At the r²SCAN+rVV10 level, a Cl atom (in Cl3Si; bonded to Si, and to Al of the surface; Cl-Si 2.14 Å, Cl-surface Al 2.42 Å) of the adsorbed product of the step Si2Cl6 → SiCl3* + SiCl3* (SiCl3 = trichlorosilyl) on clean AlN(10-10) surface (coverage 1.08 per nm²) (remark: the product may have lower forms) shows a vertical position with respect to the top non-H surface atom prior to adsorption of 2.1 Å.